CuCo4W [F-43m, no. 216] by EAM (force field) (remark: without LO-TO splitting) -> top optical phonon 461 cm-1
AuYO2 [P63/mmc, no. 194], +3% [11-20] uniaxial strain by DFT-PBEsol (remark: without LO-TO splitting) -> top optical phonon 682 cm-1
PbBaI [R-3m, no. 166] by vdW-DF3-opt1 (remark: without LO-TO splitting) -> top optical phonon 118 cm-1
GaNa2BO4 [I-4, no. 82] by DFT-PBEsol (remark: without LO-TO splitting) -> top optical phonon 856 cm-1
C4H9Cl2F3O3PSSb [P21/c, no. 14] by rVV10 (remark: without LO-TO splitting) -> top optical phonon 3093 cm-1
NbBi2LiO6 [R3, no. 146] by MACE-MPA-0 (machine-learned potential) (remark: without LO-TO splitting) -> top optical phonon 677 cm-1
Ga6SbN2As5 [Cm, no. 8] by PET-OMat-S (machine-learned potential) (remark: without LO-TO splitting) -> top optical phonon 491 cm-1
VCu5 [Cmmm] by PET-OMat-S (machine-learned potential) (remark: without LO-TO splitting) -> top optical phonon 250 cm-1
C52H46O4 [P-1, no. 2], at 1 GPa by PET-MAD-S 1.6+D3(BJ) (machine-learned potential) (remark: without LO-TO splitting) -> top optical phonon 3344 cm-1
Pt4RuTa [F-43m, no. 216] by DFT-HSE06 (remark: without LO-TO splitting) -> top optical phonon 313 cm-1
InNi2U [Fm-3m, no. 225], under biaxial strain of +3.6% in the (001) plane by BEEF-vdW (remark: without LO-TO splitting) -> top optical phonon 158 cm-1
Cu3Ti2Hf2 [P3m1, no. 156] by PET-MAD-S 1.6 (machine-learned potential) (remark: without LO-TO splitting) -> top optical phonon 277 cm-1